[EAM (force field)] Fe4CoPt3 (I4/mmm): single-crystal elastic constant C11 = 254.6 GPa, single-crystal elastic constant C12 = 167.5 GPa, single-crystal elastic constant C13 = 185.2 GPa, single-crystal elastic constant C33 = 157.3 GPa, single-crystal elastic constant C44 = 90.19 GPa
[HSE] Mg3YCu3, (0001) film, about 9 Å thick (on the ordered crystal's own axes), with Li for the outermost Mg: D(E) averaged from about 0.2 eV below to about 0.2 eV above EF = 0.447 states/eV per atom
[GFN1-xTB (tight binding)] 1T-NbSe2: D(E) averaged from about 0.4 eV below to about 0.4 eV above EF = 1.031 states/eV per atom
[MACE-MPA-0 (machine-learned potential)] BaSrTiSe4 (P21/m), Al substituting for Ti, 1 in 4: substitution energy = 1.05 eV
[optPBE-vdW] Fe-Ir compound Fe5Ir4 (I4/mmm), (110)-oriented surface, d_slab = 11.0 Å: D(E) averaged from about 0.2 eV below to about 0.2 eV above EF = 1.346 states/eV per atom, electron spin polarization in an energy window around EF = -18.60 %, largest local magnetic moment (spin contribution) = 2.762 μ_B
[GGA-PBEsol] Ba-Au-Al compound BaAuAl6 (P4/mmm), neutral Al self-interstitial (Al_i), 32-atom cell, μi = μi(pure element): defect formation enthalpy ΔHf = 1.10 eV
[r²SCAN] Zr2Ti3Ir (R-3m), V substituting for Ti, 1 in 12: D(E) averaged from about 0.4 eV below to about 0.4 eV above EF = 1.100 states/eV per atom
[GGA-PBEsol] PtPd (P-6m2), neutral Pd-on-Pt antisite, 36-atom cell, Pt-rich: defect formation enthalpy ΔHf = 0.02 eV